Computed values

[rev-vdW-DF2] α-cristobalite SiO2(101) with a single-silanol density of 4.9 nm⁻², band of the C-H stretch of CH bonded to two C and O (one mode per cell) at the reacting site after the step O-SiMe3* + AlMe2(OiPr) → O-AlMe(OiPr)* + SiMe4 (earlier: SiMe3(NMe2) binds at O-H and loses NMe2 as HNMe2), 1.6 nm² per periodic cell (remark: the product may have lower forms): average length of the bonds undergoing the stretching vibration = 1.111 Å
[one-shot HSE06 on r2SCAN+rVV10 orbitals and geometries] (0001)-cut slab of B4 (wurtzite, P63mc) ZnO with 7 cationic layers and vacuum on both sides, 2×2 cell, with 2 × (OH⁻ added on the positive face and H⁺ added on the negative face), doped with 1 Ga for Zn and 1 N for O per 36 Å² cell, dopants in the outermost cation layer at the polarization's positive face (remark: not checked against measurements; sensitive to the arrangement of H; the k-mesh can miss a band edge): ionisation potential at the positive polar surface = 6.00 eV, ionization energy (IE) at the face with negative polarization charge = 5.34 eV, P+ surface electron affinity = 3.79 eV, electron affinity of the negative polar surface = 3.14 eV, theoretical energy band gap (counting any surface states) = 2.21 eV
[harmonic transition-state theory on optB88-vdW//rev-vdW-DF2] the reaction H2* → 2 H* on Al/Cu-terminated η2-CuAl(001) (axes b < c < a) (remark: the same calculation in rev-vdW-DF2 missed its lab check on barriers): log10 of the forward rate constant in s⁻¹ at 200 °C = 6.5, log10 of the forward rate constant in s⁻¹ at 300 °C = 7.1, log10 of the forward rate constant in s⁻¹ at 400 °C = 7.5, 300 °C reverse rate constant per site at unit coverages, log10(k/s⁻¹) = 5.4, log10 of the reactive sticking probability at 300 °C = -4.8
[r²SCAN] Mn substituting for Si at the coherent interface of C54 TiSi2(001) with O-terminated α-quartz SiO2(0001), substituting for Si 1.3 Å from the interface plane, one solute atom per 0.59 nm², matched at 1:1 surface cells, rotated by 0.1°, SiO2 strained by -2.9% and -3.4%, with a the shortest axis and c the longest (remark: not checked against measurements; an idealized interface, with no sites tried inside the SiO2): E_seg relative to a substitutional site in bulk TiSi2 (negative if bound) = -1.19 eV
[DLPNO-CCSD(T)/CBS//B3LYP-D4 plus ωB97M-V/SMD solvation] aqueous oxidation of the Si-Si bond of SiH(NH2)2-SiH3 (a cluster model of silicon-rich nitride) by H2O2, alternative path (not the lowest found) via multi-step oxidation, 3 extra explicit waters, 1 M etchant (remark: this method missed its lab check): Gibbs free energy barrier at 25 °C (largest rise from the reactants or any preceding minimum) = 81.6 kJ/mol
[r2SCAN+rVV10] (3OH + H2O)/AlN(0001) with one adsorbate on each top-layer Al, surface O atom (bonded to 2 H and Al; donating an H bond to F, donating an H bond to O; level with the adsorbate-free surface's top heavy atom) beside reacted HF (split into F (with no bond to the surface) and H (on O)), coverage = 1.00/nm2 (remark: the slab has an unscreened polarization field; the surface is metastable, as it has a lower form; other products may be lower): distance from O to its nearest bonded H neighbour = 1.01 Å, O-H bond length (max) = 1.06 Å, O-Al bond distance = 1.82 Å, H···O distance of the donated hydrogen bond = 1.64 Å, H···F distance of the donated hydrogen bond = 1.33 Å
[r2SCAN + a Boltzmann size-effect model] orthorhombic AlLuSi (Cmcm, #63), (011)-oriented single crystal, current in the (011) plane at 90° to [100], completely diffuse boundary scattering at the surfaces (remark: not checked against measurements; its bulk resistivity comes from a calculation that missed its lab check): resistivity of a 5 nm wide square wire at 295 K = 93.1 μΩ cm, resistivity of a 10 nm wide square wire at 295 K = 57.7 μΩ cm, resistivity of a 20 nm wide square wire at 295 K = 39.8 μΩ cm
[one-shot HSE06 on r2SCAN+rVV10 orbitals and geometries] Pca2_1 ZrO2 (101) slab in vacuum (8 cation layers), polar axis along c, 3 HCl adsorbed on each surface per 37 Å² cell (remark: not checked against measurements; includes the effect of the field from its faces' net charge; the bare film is only metastable; it may have no barrier to the lower form; only metastable): adsorption energy per HCl relative to the bare film (negative if favorable) = -1.299 eV
[RPBE] a single Rh adatom on Al(100) (remark: the same calculation in r2SCAN+rVV10 missed its lab check on metal adatoms; the adatom is metastable, as it's lower once it enters or rearranges the surface; the adatom is partly embedded, or the surface buckles under it): adsorption energy relative to the free atom (negative = bound) = -6.590 eV
[HSE06] K adatom on a freestanding 1T-phase SnSe2 monolayer: charge state with the lowest formation energy at midgap E_F = 1 e, most positive thermodynamically stable charge = 1 e, stable charge state, min. = 0.00 e
[ωB97M-V/SMD//B3LYP-D4] the aqueous cleavage of the Y-O bond of YF2(H2O)-OY(OH)2(H2O) (a cluster model of Y2O3) by HF2⁻, 3 further explicit waters, etchant at 1 mol/L, a path on which the metal first binds the new group (remark: this method missed its lab check; includes the metal's uptake of water; the metal may hold too few waters; forms with a further bridge, which can be much lower, were left out): G_rel(TS2) at 25 °C (Y–F bond making, isolated reactants = 0) = -108.5 kJ/mol, G_rel of the 3rd TS (Y-O bond-breaking step, T = 25 °C, zero at isolated reactants) = -115.7 kJ/mol
[HISS] hexagonal La2O3 (P-3m1, #164), substitutional Co impurity at the La site (Co_{La}), spin state with total moment 5 μB for defect charge +3 and 6 μB for defect charge +2 (remark: the same atoms are lower as another defect; may be a broken-symmetry spin state; the spin is unsure; such values missed their lab check): vertical emission energy for radiative capture of an electron by the defect in charge state +3 = 3.61 eV
[rev-vdW-DF2] reaction NiCp(NO)* → Ni(Cp)* + NO* on Si-terminated NiSi2(111) precovered with 5.2 I per nm², slab cell with a surface area of 1.15 nm² (remark: this method missed its lab check on clean surfaces' barriers): E_a,app (from the gas-phase reactant) = -0.22 eV
[binary-encounter-Bethe (BEB) theory on G0W0 levels//ωB97X-D3(BJ)] gaseous SiMe3(NCO), name: (isocyanato)trimethylsilane (remark: not checked against measurements): electron-impact total ionization cross section (TICS) at 12 eV = 0.250 Å², electron-impact total ionization cross section (TICS) at 15 eV = 1.53 Å², electron-impact total ionization cross section (TICS) at 20 eV = 5.39 Å², electron-impact total ionization cross section (TICS) at 30 eV = 11.1 Å², electron-impact total ionization cross section (TICS) at 50 eV = 15.9 Å², electron-impact total ionization cross section (TICS) at 70 eV = 17.1 Å²
[HSE06-D3(BJ)//r2SCAN+rVV10] otherwise uncovered (10-10) surface of InN, reaction Al(CH3)2* → AlCH3* + CH3* (decomposition of an adsorbed fragment; the group's CH3 moves to a surface In atom that is three or more bonds from its site, and its Al atom bonds to a surface N atom that is two bonds from its site) at two bonded surface atoms (In-H and N-Al(CH3)2), in-plane supercell area 1.61 nm² (remark: not checked against measurements; its electronic state is in doubt; the initial surface has a lower form): ΔE to the best-site product found = -0.43 eV
[r2SCAN + one-dimensional multiphonon theory with HSE06 coupling] GaP, substitutional Sb impurity at the Ga site (Sb_{Ga}), spin state with total moment 0 μB for defect charge 0 and 1 μB for defect charge -1 (remark: one charge would lose its carrier to a band; such values missed their lab check badly, and real capture can be far faster): electron capture cross-section σ_n at 300 K via direct multiphonon emission, defect charge q = 0 before capture = 3.7e-16 cm²
[BEEF-vdW on rev-vdW-DF2 geometries] uncovered (110) surface of SnO2 with the rutile structure, ordered monolayer of the carboxylic acid C8H8O2 (R-COOH → RCOO* + H*, R = benzyl, H* on a surface anion), Γ = 4.66 molecules nm⁻², 2/cell (remark: this kind of calculation missed its lab check; sensitive to the slab's thickness; such changes were mostly too negative; not every molecule is bonded to the surface; protons moved, so the layer isn't quite the equation's product): coating-induced work function change Δφ from the vacuum level shift under flat-band conditions = -1.84 eV
[harmonic transition-state theory on optB88-vdW//rev-vdW-DF2] reaction MoI* + H* → Mo* + HI* on Mo/Si-terminated tetragonal MoSi2(110) (remark: the same calculation in rev-vdW-DF2 missed its lab check on barriers; no saddle, and the path may rise further): log10 of the forward rate constant in site⁻¹ s⁻¹ at 200 °C and unit coverages = -6.4, log10 of the forward rate constant in site⁻¹ s⁻¹ at 300 °C and unit coverages = -3.0, log10 of the forward rate constant in site⁻¹ s⁻¹ at 400 °C and unit coverages = -0.7, 300 °C reverse rate constant per site at unit coverages, log10(k/s⁻¹) = 12.6
[r2SCAN+rVV10] clean Mo(110), band of the antisymmetric stretch of H bonded to Mo and Si (mixed with the symmetric stretch of H bonded to Mo and Si; 2 modes per cell) at the reacting site before the step SiH3* → SiH2* + H* (earlier: SiH4 dissociates at its bond to H), 1.1 nm² per periodic cell (remark: such values missed their lab check in r2SCAN+rVV10): intensity-weighted ⟨ν̃_harm⟩ = 1042 cm⁻¹, harmonic band position after H → D exchange = 748 cm⁻¹
[rev-vdW-DF2] reaction Ta((CH3)3CN)(HN(CH3)2)(N(CH3)2)2(NH2)* → Ta((CH3)3CN)(N(CH3)2)2(NH2)* + HN(CH3)2* on N-terminated ε-TaN(10-11) (remark: the barrier may be too low, as DFT didn't follow the whole path): d_TS(Ta-N), breaking bond = 2.90 Å, imaginary frequency of the transition state (magnitude, rigid slab) = 28 cm⁻¹, total net Bader charge of the adsorbed species in the TS geometry = -0.49 e, change in forward activation energy on including zero-point energy = -0.02 eV
[r²SCAN] gallium zinc oxide (amorphous, 1 Ga per 1 Zn), Zn atom (bonded to 4 O; 3.61 Å from the defect) at an O vacancy (charge 0; the missing O was bonded to 1 Ga and 3 Zn; nearest metals Zn at 1.6 Å, Ga at 1.6 Å, Zn at 1.8 Å, Ga at 3.0 Å and Zn at 3.0 Å) (remark: such values missed their lab check; a learned potential made the glass; the sign means little, as η is near 1): ⁶⁷Zn NQCC (C_Q) = -12.0 MHz, η_Q = 0.94
[rev-vdW-DF2//r2SCAN+rVV10] I/Nb(110) with 1.1 I atoms nm⁻² adsorbed on the originally clean surface, removal of one surface atom as Nb(g), 0.92 nm² slab cell (remark: not checked against measurements; an upper bound): ΔE_removal at the most favorable site found, with any ligands drawn from the surface = 8.62 eV
[r²SCAN] cubic In2O3, vacancy–F complex (V_{In}–F_{O}), In site with 6 O ligands, mean bond length 2.19 Å, net spin moment 1 μB when the charge is +1 and 0 μB when it is 0 (remark: one charge is never the lowest (negative U); a lower electronic state was found; such energies were too low in their lab check): E_opt (vertical), electron photoionization to the conduction band from charge 0 = 1.60 eV
[HSE06-D3//r2SCAN+rVV10] SiMe3(NMe2) adsorbed on amorphous Ta2O5 with 4.7 OH per nm², coverage 0.79 per nm², reacted: SiC5H16N (with H from the surface, unbound) (remark: not checked against measurements; one small patch, and a learned potential made the glass; the surface is metastable, as it has a lower form; other products may be lower): E_ads for reactive adsorption from the gas phase (negative if exothermic) = -1.57 eV